Q: What does r2SCAN give for As1 Si1 Ta1 (P4/nmm) (along: 0 0 1)?
A: The ideal tensile strength σ_ideal is 13.5 GPa and the critical tensile strain ε_c at peak stress is 10 %.